DFT results

compound	space group	case	functional	remark	surface energy γ [J m⁻²]
AlGe	P1̄, No. 2	(111̄) surface plane	DFT (r2SCAN)	perhaps lowered by a distortion	0.64